Simulation summary

Task: estimate the r2SCAN meta-GGA result for Co₄IrGa₅ (#123).
Answer: ε2 at 3 eV excluding the intraband (Drude) term 9.8 and ε2 at 5 eV excluding the intraband (Drude) term 9.8

Q: What does r2SCAN meta-GGA give for TiIrZn (#63)?
A: The ε2 at 0.5 eV excluding the intraband (Drude) term is 17, the ε2 at 0.75 eV excluding the intraband (Drude) term is 29, the ε2 at 1 eV excluding the intraband (Drude) term is 25, the ε2 at 1.25 eV excluding the intraband (Drude) term is 18, the ε2 at 1.5 eV excluding the intraband (Drude) term is 17 and the ε2 at 2 eV excluding the intraband (Drude) term is 18.

Q: What does r2SCAN meta-GGA give for Pd3Ag2Zn (Cmmm)?
A: The ε2 at 0.5 eV excluding the intraband (Drude) term is 19, the ε2 at 0.75 eV excluding the intraband (Drude) term is 16, the ε2 at 1 eV excluding the intraband (Drude) term is 24, the ε2 at 1.25 eV excluding the intraband (Drude) term is 27, the ε2 at 1.5 eV excluding the intraband (Drude) term is 24 and the ε2 at 2 eV excluding the intraband (Drude) term is 17.

Task: estimate the r2SCAN meta-GGA result for Ba3Pd7In2 (R-3m).
Answer: ε2 at 3 eV excluding the intraband (Drude) term 9.9 and ε2 at 5 eV excluding the intraband (Drude) term 5.6

Q: What does r2SCAN meta-GGA give for WRh₅Ga₄ (#123)?
A: The ε2 at 3 eV excluding the intraband (Drude) term is 16 and the ε2 at 5 eV excluding the intraband (Drude) term is 8.2.

Task: estimate the r2SCAN meta-GGA result for ScTaPd₁₄ (#123).
Answer: ε2 at 3 eV excluding the intraband (Drude) term 16 and ε2 at 5 eV excluding the intraband (Drude) term 6.3

Q: What does r2SCAN meta-GGA give for ZrW4Mo5 (P4/mmm)?
A: The ε2 at 3 eV excluding the intraband (Drude) term is 23 and the ε2 at 5 eV excluding the intraband (Drude) term is 21.

Task: estimate the r2SCAN meta-GGA result for La₄CoIn (#12).
Answer: ε2 at 0.5 eV excluding the intraband (Drude) term 84, ε2 at 0.75 eV excluding the intraband (Drude) term 52, ε2 at 1 eV excluding the intraband (Drude) term 41, ε2 at 1.25 eV excluding the intraband (Drude) term 35, ε2 at 1.5 eV excluding the intraband (Drude) term 28 and ε2 at 2 eV excluding the intraband (Drude) term 23